DFT results

reaction of [Cr(H2O)6]³⁺ with NH2OH in water to yield [Cr(NH2OH)(H2O)5]³⁺ and H2O, ligand, in any protonation state: hydroxylamine by r2SCAN-D4/SMD//B3LYP-D4 with no outer waters (remark: the same calculation in ωB97M-V/SMD missed its lab check; the method's mean absolute error on like measurements is 8.8 log units) => log10 of the binding constant at 25 °C 8.5
reaction of [Ru(H2O)6]³⁺ with C5H5N in water to yield [Ru(C5H5N)(H2O)5]³⁺ and H2O, ligand, in any protonation state: pyridine by ωB97M-V/SMD//B3LYP-D4 with no outer waters (remark: this method missed its lab check; the method's mean absolute error on like measurements is 8.1 log units) => log10 of the binding constant at 25 °C 9.3, standard Gibbs energy of reaction at 25 °C -53.2 kJ/mol
displacement of 2 H2O from [Zn(H2O)6]²⁺(aq) by H2P2O7²⁻(aq) to form [Zn(H2P2O7)(H2O)4](aq), ligand, in any protonation state: pyrophosphate by PBE0-D3(BJ)/SMD//B3LYP-D4 with no outer waters (remark: the same calculation in ωB97M-V/SMD missed its lab check; the method's mean absolute error on like measurements is 8.8 log units) => log10 of the binding constant at 25 °C 12.4
the aqueous equilibrium [Ga(C3H4N2)(H2O)5]³⁺ + C3H4N2 ⇌ [Ga(C3H4N2)2(H2O)4]³⁺ + H2O, ligand, in any protonation state: pyrazole by PBE0-D3(BJ)/SMD//B3LYP-D4 with no outer waters (remark: the same calculation in ωB97M-V/SMD missed its lab check; the method's mean absolute error on like measurements is 8.8 log units) => log10 of the binding constant at 25 °C 3.7
aqueous reaction of [Cu(H2O)4]⁺ with C6H15NO3 to form [Cu(C6H15NO3)(H2O)]⁺ and 3 H2O, ligand, in any protonation state: triethanolamine by LC-ωPBE-D3(BJ)/SMD//B3LYP-D4 with no outer waters (remark: the same calculation in ωB97M-V/SMD missed its lab check; the method's mean absolute error on like measurements is 8.8 log units) => log10 of the binding constant at 25 °C 9.8
the aqueous equilibrium [TaF5(H2O)2] + F⁻ ⇌ [TaF6]⁻ + 2 H2O by LC-ωPBE-D3(BJ)/SMD//B3LYP-D4 with no outer waters (remark: the same calculation in ωB97M-V/SMD missed its lab check; the method's mean absolute error on like measurements is 8.8 log units) => log10 of the binding constant at 25 °C 30.7
the aqueous equilibrium [Ru(H2O)6]²⁺ + C6H4N3⁻ ⇌ [Ru(C6H4N3)(H2O)5]⁺ + H2O, ligand, in any protonation state: benzotriazole by ωB97M-V/SMD//B3LYP-D4 with 12 explicit outer waters (remark: this method missed its lab check; the method's mean absolute error on like measurements is 1.8 log units; a structure keeps a stray imaginary mode) => log10 of the binding constant at 25 °C 11.6, standard Gibbs energy of reaction at 25 °C -66.1 kJ/mol
reaction of [Mo(H2O)6]³⁺ with NH2OH in water to yield [Mo(NH2OH)(H2O)5]³⁺ and H2O, ligand, in any protonation state: hydroxylamine by r2SCAN-D4/SMD//B3LYP-D4 with no outer waters (remark: the same calculation in ωB97M-V/SMD missed its lab check; the method's mean absolute error on like measurements is 8.8 log units) => log10 of the binding constant at 25 °C 7.7
reaction of [Ru(C3H4N2)(H2O)5]³⁺ with C3H4N2 in water to yield [Ru(C3H4N2)2(H2O)4]³⁺ and H2O, ligand, in any protonation state: imidazole by ωB97M-V/SMD//B3LYP-D4 with no outer waters (remark: this method missed its lab check; the method's mean absolute error on like measurements is 8.1 log units) => log10 of the binding constant at 25 °C 11.2, standard Gibbs energy of reaction at 25 °C -64.0 kJ/mol
[GaF2(H2O)4]⁺(aq) + F⁻(aq) ⇌ [GaF3(H2O)3](aq) + H2O by r2SCAN-D4/SMD//B3LYP-D4 with no outer waters (remark: the same calculation in ωB97M-V/SMD missed its lab check; the method's mean absolute error on like measurements is 8.8 log units) => log10 of the binding constant at 25 °C 18.3
[Ga(H2O)6]^3+ + S2O3^2- = [Ga(S2O3)(H2O)5]^+ + H2O (aqueous), ligand, in any protonation state: thiosulfate by ωB97M-V/SMD//B3LYP-D4 with 12 explicit outer waters plus a DLPNO-CCSD(T) correction found without them (remark: the same calculation in ωB97M-V/SMD missed its lab check; the method's mean absolute error on like measurements is 2.3 log units) => log10 of the binding constant at 25 °C 1.9
the aqueous equilibrium [CeF(H2O)7]³⁺ + F⁻ ⇌ [CeF2(H2O)6]²⁺ + H2O by r2SCAN-D4/SMD//B3LYP-D4 with 12 explicit outer waters (remark: the same calculation in ωB97M-V/SMD missed its lab check; the method's mean absolute error on like measurements is 1.9 log units) => log10 of the binding constant at 25 °C 6.5
aqueous equilibrium [HfCl(H2O)7]³⁺ + Cl⁻ ⇌ [HfCl2(H2O)5]²⁺ + 2 H2O by PBE0-D3(BJ)/SMD//B3LYP-D4 with no outer waters (remark: the same calculation in ωB97M-V/SMD missed its lab check; the method's mean absolute error on like measurements is 8.8 log units) => log10 of the binding constant at 25 °C 10.2
the aqueous equilibrium [Zn(H2O)6]²⁺ + NH3 ⇌ [Zn(NH3)(H2O)5]²⁺ + H2O by LC-ωPBE-D3(BJ)/SMD//B3LYP-D4 with no outer waters (remark: the same calculation in ωB97M-V/SMD missed its lab check; the method's mean absolute error on like measurements is 8.8 log units) => log10 of the binding constant at 25 °C 6.2
displacement of 2 H2O from [Cd(H2O)7]²⁺(aq) by HPO4²⁻(aq) to form [Cd(HPO4)(H2O)5](aq), ligand, in any protonation state: phosphate by PBE0-D3(BJ)/SMD//B3LYP-D4 with no outer waters (remark: the same calculation in ωB97M-V/SMD missed its lab check; the method's mean absolute error on like measurements is 8.8 log units) => log10 of the binding constant at 25 °C 12.1
aqueous equilibrium [CeF4(H2O)2]⁻ + F⁻ ⇌ [CeF5]²⁻ + 2 H2O by ωB97M-V/SMD//B3LYP-D4 with no outer waters (remark: this method missed its lab check; the method's mean absolute error on like measurements is 8.1 log units) => log10 of the binding constant at 25 °C 9.9, standard Gibbs energy of reaction at 25 °C -56.5 kJ/mol